Formula	System	Method	Result
gaseous Ir(acac)(cod)	name: (acetylacetonato)(1,5-cyclooctadiene)iridium	ωB97M-V without VV10//ωB97X-D3(BJ)	dipole moment 1.93 D
an isolated pair of neutral Fe and Hf atoms	lowest electronic state found, positive if the Hf end is positive	scalar-relativistic r2SCAN	dipole moment (1.3 Å apart) 0.41 D; dipole moment (1.4 Å apart) 0.30 D; dipole moment (1.5 Å apart) 0.18 D; dipole moment (1.6 Å apart) 0.10 D; dipole moment (1.8 Å apart) 0.32 D
gaseous Hf(CH3O)CpCl2	-	ωB97X-D3(BJ)	dipole moment 4.68 D
gaseous [RhCl(cod)]2	cod: 1,5-cyclooctadiene	PBE0-D3(BJ)	dipole moment 3.59 D; HOMO energy -5.90 eV; calculated HOMO-LUMO gap 4.74 eV; zero-point energy 974.4 kJ/mol; standard entropy at 298 K 607 J/(mol K); harmonic wavenumber of the strongest infrared band 3019 cm-1
gaseous BF3(py)	name: trifluoro(pyridine)boron	ωB97M-V without VV10//ωB97X-D3(BJ)	dipole moment 8.15 D
Na–Rb pair (neutral atoms, isolated)	lowest electronic state found, positive if the Rb end is positive	scalar-relativistic r2SCAN	dipole moment (3 Å apart) 3.32 D
gaseous InCl3(py)	name: trichloro(pyridine)indium	ωB97M-V without VV10//ωB97X-D3(BJ)	dipole moment 8.67 D
gaseous SiH3NHSiH3	-	ωB97X-D3(BJ)	dipole moment 0.92 D
Cr–Re pair (neutral atoms, isolated)	lowest electronic state found, positive if the Re end is positive	scalar-relativistic r2SCAN	dipole moment (0.3 Å apart) 0.04 D; dipole moment (0.35 Å apart) 0.98 D; dipole moment (0.4 Å apart) -1.40 D; dipole moment (0.45 Å apart) 0.80 D; dipole moment (0.5 Å apart) 1.05 D; dipole moment (0.6 Å apart) -0.05 D
Ge–In pair (neutral atoms, isolated)	lowest electronic state found, positive if the In end is positive	scalar-relativistic r2SCAN	dipole moment (1.4 Å apart) 0.57 D; dipole moment (1.5 Å apart) 0.78 D; dipole moment (1.6 Å apart) 0.98 D; dipole moment (1.8 Å apart) 1.34 D; dipole moment (2 Å apart) 0.58 D; dipole moment (2.2 Å apart) 0.85 D
gaseous PS2	name: phosphorus disulfide	ωB97M-V without VV10//ωB97X-D3(BJ)	dipole moment 0.35 D
gaseous In(SiF2CH3)(CH3)2	-	ωB97X-D3(BJ)	dipole moment 2.42 D
gaseous Ti(NMe2)3(OtBu)	-	PBE0-D3(BJ)	dipole moment 0.46 D; HOMO energy -5.86 eV; calculated HOMO-LUMO gap 5.52 eV; zero-point energy 971.8 kJ/mol; standard entropy at 298 K 664 J/(mol K); harmonic wavenumber of the strongest infrared band 2967 cm-1
gaseous SI2	name: sulfur diiodide	ωB97M-V without VV10//ωB97X-D3(BJ)	dipole moment 0.44 D
Fe–Kr pair (neutral atoms, isolated)	lowest electronic state found, positive if the Kr end is positive	scalar-relativistic r2SCAN	dipole moment (0.6 Å apart) 2.65 D; dipole moment (0.7 Å apart) 2.08 D; dipole moment (0.8 Å apart) 0.42 D; dipole moment (0.9 Å apart) -0.20 D; dipole moment (1 Å apart) 0.12 D; dipole moment (1.1 Å apart) -0.48 D
gaseous GeMe3(NSi2H6)	name: (disilylamino)trimethylgermane	ωB97M-V without VV10//ωB97X-D3(BJ)	dipole moment 1.92 D
gaseous ZnH(SH)	name: hydrido(sulfanyl)zinc	ωB97M-V without VV10//ωB97X-D3(BJ)	dipole moment 1.18 D
gaseous MoFCl3	name: trichlorofluoromolybdenum	ωB97M-V without VV10//ωB97X-D3(BJ)	dipole moment 0.18 D
gaseous Ir(HCOO)(CO)4	-	ωB97X-D3(BJ)	dipole moment 2.79 D
gaseous Co(acac)2	name: bis(acetylacetonato)cobalt	ωB97M-V without VV10//ωB97X-D3(BJ)	dipole moment 0.02 D
gaseous Ca(NH2)2	-	PBE0-D3(BJ)	dipole moment 3.89 D; HOMO energy -5.48 eV; calculated HOMO-LUMO gap 4.13 eV; zero-point energy 121.2 kJ/mol; standard entropy at 298 K 319 J/(mol K); harmonic wavenumber of the strongest infrared band 550 cm-1
gaseous AsOI2	name: diiodooxoarsenic	ωB97M-V without VV10//ωB97X-D3(BJ)	dipole moment 2.47 D
gaseous Hf(HCOO)Cl3	-	ωB97X-D3(BJ)	dipole moment 3.30 D
gaseous TiCl2(OH)	name: dichloro(hydroxo)titanium	ωB97M-V without VV10//ωB97X-D3(BJ)	dipole moment 3.04 D